gas-phase reaction ScCl3(C2H4) → ScCl3 + C2H4 by PBE0-D3(BJ) → initial-state Sc-C bond length for the ligand that is lost 2.684 Å, total Wiberg-Mayer bond order to the leaving ligand 0.30, sum of Bader atomic charges over the leaving ligand in the reactant 0.07 e, ΔE_elec for dissociation into unrelaxed fragments 90 kJ/mol